Simulation summary

RbBaCrCl$_{6}$ [P-31c, #163] was studied in r²SCAN+U+rVV10, where its net magnetic moment equals 0.33 μB per atom.

BaCuB$_{2}$O$_{5}$ [C2, #5] was studied in r2SCAN, where its net magnetic moment equals 0.11 μB per atom.